RuPtAg2Al8 (space group C2) | PET-OMat-S (machine-learned potential) | shear modulus (Hill average): 19.98 GPa | Young's modulus (Hill average): 56.39 GPa
B2 MgAg (space group Pm-3m) | MACE-MPA-0 (machine-learned potential) | shear modulus (Hill average): 23.39 GPa | Young's modulus (Hill average): 61.81 GPa | elastic constant C11: 70.63 GPa | elastic constant C12: 51.25 GPa | elastic constant C44: 41.57 GPa [observed: C11 = 85 GPa, C12 = 56 GPa (B2, single crystal, 298 K), C44 = 48 GPa (B2, single crystal, 298 K)]
O6Sr2TiZr (space group Amm2, #38) | SevenNet-0+D3(BJ) (machine-learned potential) | shear modulus (Hill average): 45.07 GPa | Young's modulus (Hill average): 121.2 GPa | Poisson's ratio (Hill average): 0.345 | longitudinal speed of sound in a polycrystal: 6.156 km/s | transverse speed of sound in a polycrystal: 2.993 km/s | elastic Debye temperature: 420.0 K
GeN2Zn (space group R3m, #160) | PET-OMat-S+D3(BJ) (machine-learned potential) | shear modulus (Hill average): 79.37 GPa | Young's modulus (Hill average): 202.2 GPa | elastic constant C11: 276.2 GPa | elastic constant C12: 99.13 GPa | elastic constant C13: 72.26 GPa | elastic constant C33: 302.1 GPa
Cd2Hg2S3Se (space group P3m1, #156) | DFT-LDA | shear modulus (Hill average): 16.35 GPa | Young's modulus (Hill average): 45.10 GPa | elastic constant C11: 84.90 GPa | elastic constant C12: 53.93 GPa | elastic constant C13: 46.16 GPa | elastic constant C33: 97.16 GPa
In2GaAs3 (space group P3m1), on the lattice of In2GaP3 | r2SCAN meta-GGA | shear modulus (Hill average): 32.51 GPa | Young's modulus (Hill average): 87.67 GPa | elastic constant C11: 145.4 GPa | elastic constant C12: 71.70 GPa | elastic constant C13: 67.14 GPa
cubic perovskite YAlO3 (space group Pm-3m) | MACE-MPA-0 (machine-learned potential) | shear modulus (Hill average): 128.0 GPa | Young's modulus (Hill average): 314.0 GPa | elastic constant C11: 346.2 GPa | elastic constant C12: 113.6 GPa | elastic constant C44: 136.5 GPa | Poisson's ratio (Hill average): 0.226
L12 NiAu3 (space group Pm-3m) | RPBE | shear modulus (Hill average): 19.12 GPa | Young's modulus (Hill average): 54.85 GPa | elastic constant C11: 147.1 GPa | elastic constant C12: 135.3 GPa | elastic constant C44: 39.75 GPa | Poisson's ratio (Hill average): 0.434